Calculated properties

formula & system & functional & remark & ΔE_B(O 1s, initial state) with respect to the pristine-film O average [eV] & O 1s binding energy shift in the initial-state approximation, relative to the same atom without the defect [eV] \\
\hline
non-crystalline InGaZnO4 & O atom (bonded to 3 In; 3.58 Å from the defect) at interstitial H (charge +1; as a hydroxyl; nearest metals Ga at 2.5 Å, In at 2.6 Å, In at 2.8 Å, Zn at 2.8 Å and Ga at 2.8 Å) & r2SCAN meta-GGA & not checked against measurements; a learned potential made the glass; without the cell's charged background, about 0.2 eV higher per unit of positive charge; with the core hole its sign may differ & 0.01 & 0.11 \\